Cr8N (P42/mnm, no. 136) | DFT (PBEsol) | mean density of states in a window of roughly ±0.4 eV centred on E_F 0.979 states/eV per atom | Voigt–Reuss–Hill shear modulus 120.8 GPa | E_Hill 317.3 GPa | elastic modulus C11 433.7 GPa | elastic modulus C12 236.9 GPa | elastic modulus C13 179.5 GPa
MoFeRh14 (P4/mmm), Pd substituting for Rh (site 2 of 5), 1 in 28 | DFT (r2SCAN) (remark: doubtful) | mean density of states in a window of roughly ±0.4 eV centred on E_F 1.081 states/eV per atom | spin polarisation near the Fermi level 1.14 % | net spin magnetic moment per cell 7.27 μB | largest local spin magnetic moment μ_spin 3.430 μB
Y4InS2 (P21/m), neutral Y vacancy (4-fold site), 28-atom cell | DFT (PBEsol) | mean density of states in a window of roughly ±0.4 eV centred on E_F 0.631 states/eV per atom
Ca2Ir3Si (R-3m) | optB86b-vdW | mean density of states in a window of roughly ±0.4 eV centred on E_F 0.662 states/eV per atom
MgScZnIn (F-43m, no. 216), lithium replacing magnesium, substitution level 1/8 | DFT (PBEsol) | mean density of states in a window of roughly ±0.4 eV centred on E_F 0.364 states/eV per atom
ZrAu6Ag (C2/m, no. 12), neutral silver monovacancy, 32-atom host supercell | hybrid DFT (HSE06) | mean density of states in a window of roughly ±0.4 eV centred on E_F 0.344 states/eV per atom
RhNi2Al3 (P4/mmm, no. 123), lithium replacing nickel, substitution level 1/8 | DFT (PBEsol) | mean density of states in a window of roughly ±0.4 eV centred on E_F 0.375 states/eV per atom
PdAu7 (Fm-3m) | DFT-LDA | mean density of states in a window of roughly ±0.4 eV centred on E_F 0.313 states/eV per atom
Ba2Rh (P-3m1, no. 164) | HSEsol | mean density of states in a window of roughly ±0.4 eV centred on E_F 0.542 states/eV per atom
Mg3Y3PdAuCu (P3, no. 143), neutral gold self-interstitial, 27-atom host supercell | DFT (r2SCAN) | mean density of states in a window of roughly ±0.4 eV centred on E_F 0.671 states/eV per atom
Cs2PbCrCl6 (I4/m, no. 87), antimony replacing lead, substitution level 1/4 | DFT (PBEsol) | mean density of states in a window of roughly ±0.4 eV centred on E_F 0.168 states/eV per atom | spin polarisation near the Fermi level 97.69 % | net spin magnetic moment per cell 17 μB | largest local spin magnetic moment μ_spin 3.545 μB
B2 PdAl (Pm-3m), Mo substituting for Pd, 1 in 16 | hybrid DFT (HSE06) | mean density of states in a window of roughly ±0.4 eV centred on E_F 0.289 states/eV per atom